Computed values

At the DFT-r2SCAN level, a (100) slab of TaRhGe (Pnma) (top layer Ta, then Rh) shows a work function φ of 3.78 eV.
According to DD-RSH-CAM, a Li_Hg center in ordered Hg0.5Cd0.5S (Pna2_1) has a (+/−) thermodynamic transition level above the valence band edge of 0.53 eV and a (+/−) thermodynamic transition level below the conduction band edge of 1.17 eV.
According to DFT-HSE06, a nearest-neighbor N_O–V_Al pair in sapphire (Al2O3) (remark: N_O–v_Al(+2) can rearrange into a lower defect; N_O–v_Al can rearrange into a lower defect) has a net spin moment at charge +2 of 0 μB.
According to DFT-HSE06, a Ca_Li center in beta-Li3PO4 (Wyck. 2a, frac. coords. 0 0.16 0) has a (+/−) thermodynamic transition level above the valence band edge of 6.64 eV and a (+/−) thermodynamic transition level below the conduction band edge of 1.37 eV.
According to DFT-r2SCAN, a dilute Cu solute in Mg2CoRh5B2 (P4/mbm) (remark: it replaces Co) has a dissolution enthalpy under solute-saturated conditions of -0.09 eV and a solute relaxation volume of -0.7 Å³ per solute atom.
According to DFT-r2SCAN, a (111) slab of Au2TiAl (Fm-3m) (top layer Al, then Au and, on the other side, top layer Au, then Ti) has an averaged surface energy E_surf of 1.29 J/m2 and a half the trace of the mean surface stress tensor (tensile positive) of 2.7 N/m.
At the r2SCAN with HSE06 band edges level, an O_F center in perovskite KMgF3 (Pm-3m) shows a (+/0) thermodynamic transition level above the valence band edge of 1.65 eV, a (+/0) thermodynamic transition level below the conduction band edge of 7.95 eV, a (0/−) thermodynamic transition level above the valence band edge of 4.98 eV and a (0/−) thermodynamic transition level below the conduction band edge of 4.63 eV.
At the r2SCAN with HSE06 band edges level, an Al_Ti center in Cu2TiSe3 (C2/m) (Δμ at the growth limit of lowest defect ΔHf) shows an energy of formation for net charge 0 with the electron chemical potential at the VBM of 1.26 eV and an energy of formation for net charge -1 with the electron chemical potential at the VBM of 1.37 eV.
According to r2SCAN+rVV10, a (20-1) slab of ReOF4 (C2/c) (top layer F, then OF) has a γ_surf of 0.14 J/m2.
At the DFT-HSE06 level, a nearest-neighbor Ga_Hf–Ga_Hf pair in ordered Hf0.5Zr0.5O2 (Pc) (ordered mixed crystal) (remark: some electrons of Ga_Hf–Ga_Hf(-4) may be the host's own; some electrons of Ga_Hf(-3) may be the host's own; the host may rearrange around Ga_Hf(-3)) shows a binding energy of the complex for Fermi level at the conduction band minimum (positive if bound) of -0.50 eV.
According to RPA+ on r2SCAN's orbitals, oxygen interstitial migration in GaAs (charge state 0) has a 3D migration barrier of 1.65 eV.
According to r2SCAN+rVV10 with HSE06 band edges, an As_P center in GeP2 (Pbam) (4h site at (0.11, 0.61, 0.5), under the most favorable growth conditions for the defect) has a formation energy (EF = Eg/2) of -0.10 eV.
At the r2SCAN with HSE06 band edges level, an Al_Si center in Zn2SnSiN4 (Pmn2_1) (assuming phase equilibrium with the bulk decomposition products) (remark: further charges may be stable) shows an energy of formation for net charge -1 with the electron chemical potential at the VBM of 2.07 eV.
According to r2SCAN with HSE06 band edges, a Sn_Ge center in ordered Sn0.25Ge0.75O2 (Immm) (defect at 4f (0.25, 0.5, 0), synthesis conditions under which it forms most readily) has an energy of formation for net charge 0 with the electron chemical potential at the VBM of 0.34 eV.
According to DFT-r2SCAN, a (101) slab of BaCu2S2 (I4/mmm) (top layer a half layer of Ba, then Cu, from the bulk band edges) has an ionization potential of 2.44 eV.
According to DFT-HSE06, a (10-11) slab of ZnRhF6 (R-3) (top layer a half layer of Zn, then F, from the bulk band edges) has an ionization potential of 10.02 eV.